We ran DFT (r2SCAN) on Sc5GeS4 in I4/m, tetragonal and found that its CIE L* is 63, its CIELAB a* is -6, its CIELAB b* (+ yellow, − blue) is -3 and its chroma C* is 6.